compound; space group; functional; energy of formation [eV/atom]
monoclinic ZnSn₂HgS₄; #12; r²SCAN; -0.42
trigonal CuW₂; #164; BEEF-vdW; 0.33
tetragonal AuSO₄; #82; MACE-MPA-0 (machine-learned potential); -0.92
rhombohedral Ge₃SbGaTe₆; #160; rVV10; -0.12